{"compound": "aqueous conversion of [TiO(C7H3NO4)(H2O)3] (pentagonal bipyramidal, singlet, ligand bound by 2 carboxyl O and 1 ring N) to [Ti(C7H3NO4)(OH)2] (trigonal bipyramidal, singlet, ligand bound by 2 carboxyl O and 1 ring N)", "system": "balanced by liquid water; ligand, in any protonation state: dipicolinate", "method": "PBE0-D3(BJ)/SMD//B3LYP-D4 with no outer waters", "remark": "not checked against measurements", "Gibbs energy change under standard-state conditions at 25 °C [kJ mol⁻¹]": -8.9}
{"compound": "the aqueous conversion of [Ce(SO4)2(OH)(H2O)5]²⁻ (dodecahedral, doublet, ligand bound by 2 sulfuryl O) to [Ce(SO4)2(OH)(H2O)3]²⁻ (pentagonal bipyramidal, doublet, ligand bound by 3 sulfuryl O)", "system": "balanced by liquid water; ligand, in any protonation state: sulfate", "method": "LC-ωPBE-D3(BJ)/SMD//B3LYP-D4 with no outer waters", "remark": "not checked against measurements", "Gibbs energy change under standard-state conditions at 25 °C [kJ mol⁻¹]": -21.7}
{"compound": "aqueous conversion of [Zn(C2H4O7P2)(H2O)3]²⁻ (distorted trigonal bipyramidal, singlet, ligand bound by 2 phosphoryl O, protonated at alcohol O) to [Zn(C2H5O7P2)(OH)(H2O)2]²⁻ (tetrahedral, singlet, ligand bound by 1 phosphoryl O, protonated at alcohol O and phosphoryl O)", "system": "balanced by liquid water; ligand, in any protonation state: 1-hydroxyethane-1,1-diphosphonate", "method": "ωB97M-V/SMD//B3LYP-D4 with no outer waters", "remark": "not checked against measurements", "Gibbs energy change under standard-state conditions at 25 °C [kJ mol⁻¹]": 11.5}
{"compound": "the aqueous conversion of [FeCl2(OH)(H2O)]⁻ (distorted tetrahedral, quintet) to [FeCl2(OH)(H2O)2]⁻ (trigonal bipyramidal, quintet)", "system": "balanced by liquid water", "method": "LC-ωPBE-D3(BJ)/SMD//B3LYP-D4 with no outer waters", "remark": "not checked against measurements", "Gibbs energy change under standard-state conditions at 25 °C [kJ mol⁻¹]": 7.7}
{"compound": "the aqueous conversion of [Mn(NH3)(H2O)6]²⁺ (pentagonal bipyramidal, sextet) to [Mn(NH3)(H2O)4]²⁺ (trigonal bipyramidal, sextet)", "system": "balanced by liquid water", "method": "r²SCAN-D4/SMD//B3LYP-D4 with no outer waters", "remark": "not checked against measurements", "Gibbs energy change under standard-state conditions at 25 °C [kJ mol⁻¹]": -6.4}
{"compound": "the aqueous conversion of [Ni(C6H4O2)(OH)(H2O)3]⁻ (octahedral, triplet, ligand bound by 2 phenolic O) to [Ni(C6H4O2)(OH)(H2O)]⁻ (tetrahedral, triplet, ligand bound by 2 phenolic O)", "system": "balanced by liquid water; ligand, in any protonation state: catecholate", "method": "r²SCAN-D4/SMD//B3LYP-D4 with no outer waters", "remark": "not checked against measurements", "Gibbs energy change under standard-state conditions at 25 °C [kJ mol⁻¹]": 14.3}
{"compound": "aqueous conversion of [Sn(C2H3O2)(OH)3(H2O)2] (distorted octahedral, singlet, ligand bound by 1 carboxyl O) to [Sn(C2H3O2)(OH)3(H2O)] (octahedral, singlet, ligand bound by 2 carboxyl O)", "system": "balanced by liquid water; ligand, in any protonation state: acetate", "method": "ωB97M-V/SMD//B3LYP-D4 with no outer waters", "remark": "not checked against measurements", "Gibbs energy change under standard-state conditions at 25 °C [kJ mol⁻¹]": -12.5}
{"compound": "aqueous conversion of [Sn(HPO4)(H2O)3] (distorted seesaw, singlet, ligand bound by 1 phosphoryl O, protonated at phosphoryl O) to [Sn(HPO4)(H2O)2] (trigonal pyramidal, singlet, ligand bound by 1 phosphoryl O, protonated at phosphoryl O)", "system": "balanced by liquid water; ligand, in any protonation state: phosphate", "method": "r²SCAN-D4/SMD//B3LYP-D4 with no outer waters", "remark": "not checked against measurements", "Gibbs energy change under standard-state conditions at 25 °C [kJ mol⁻¹]": 8.9}
{"compound": "aqueous conversion of [RuF(OH)2(H2O)3]⁺ (octahedral, triplet) to [RuF(OH)2(H2O)3]⁺ (octahedral, singlet)", "method": "PBE0-D3(BJ)/SMD//B3LYP-D4 with no outer waters", "remark": "not checked against measurements", "Gibbs energy change under standard-state conditions at 25 °C [kJ mol⁻¹]": 23.7}
{"compound": "aqueous conversion of [Fe(C3H4N2)(H2O)5]²⁺ (octahedral, quintet, ligand bound by 1 ring N, protonated at ring N) to [Fe(C3H4N2)(H2O)4]²⁺ (trigonal bipyramidal, quintet, ligand bound by 1 ring N, protonated at ring N)", "system": "balanced by liquid water; ligand, in any protonation state: pyrazole", "method": "r²SCAN-D4/SMD//B3LYP-D4 with no outer waters", "remark": "not checked against measurements", "Gibbs energy change under standard-state conditions at 25 °C [kJ mol⁻¹]": 13.5}
{"compound": "aqueous conversion of [CoCl3(OH)(H2O)2]⁻ (octahedral, singlet) to [CoCl3(OH)]⁻ (tetrahedral, quintet)", "system": "water in the balanced reaction taken as liquid", "method": "ωB97M-V/SMD//B3LYP-D4 with no outer waters", "remark": "not checked against measurements; a closed shell was kept, though an open one is lower", "Gibbs energy change under standard-state conditions at 25 °C [kJ mol⁻¹]": -37.3}
{"compound": "the aqueous conversion of [MoCl(OH)4(H2O)]⁻ (octahedral, triplet) to [MoCl(OH)4]⁻ (trigonal bipyramidal, triplet)", "system": "balanced by liquid water", "method": "ωB97M-V/SMD//B3LYP-D4 with 12 explicit outer waters and a learned potential's vibrations", "remark": "not checked against measurements; unsure by about 10 kJ/mol", "Gibbs energy change under standard-state conditions at 25 °C [kJ mol⁻¹]": 17.0}